the sublimation 1/2 In2I6(s) → InI3(g) (molecular crystal, space group P21/c, 2 formula units per primitive cell, hypothetical packing copied from the Ga analogue) was studied in r2SCAN-D4//rev-vdW-DF2 (remark: the same calculation in rev-vdW-DF2 missed its lab check on differences between like compounds; the real compound may be bridged, and far less volatile), where its sublimation energy excluding zero-point and thermal contributions equals 101.7 kJ/mol and its enthalpy of sublimation at 298 K equals 96.8 kJ/mol.